Computed values

We ran r2SCAN on an O atom (neighbours Ga at 1.85 Å (which has 4 O), Ga at 1.87 Å (4 O), Zn at 1.94 Å (4 O); 5.59 Å from the defect) at an O vacancy holding one H (charge 0; as H on metal; the missing O was bonded to 2 Ga and 2 Zn; nearest metals Zn at 1.7 Å, Ga at 2.1 Å, Zn at 2.4 Å, Ga at 2.5 Å and Ga at 3.5 Å) in amorphous Ga-Zn-O with Ga:Zn = 2:1 (remark: not checked against measurements; a learned potential made the glass; this form is never the stable one in HSE06) and found that its isotropic hyperfine interaction constant of the ¹⁷O nucleus is -104 MHz, its ¹⁷O HFC tensor principal value of least magnitude is -93.0 MHz, its intermediate-magnitude principal value of the ¹⁷O hyperfine tensor is -94.0 MHz and its largest-magnitude ¹⁷O A-tensor principal component is -126 MHz.